First-principles data

Within PBEsol line-up and work functions (HSE06 valence edge cancels), the Ca–GaP(110) junction with its 2-plane ZnS interlayer terminated by H on the Ca side is found to have a Schottky pinning parameter S of 0.39.
Rh on 1-plane AlP on GaP(110) was studied in PBEsol line-up and work functions (HSE06 valence edge cancels), where its Schottky pinning parameter S equals 0.14.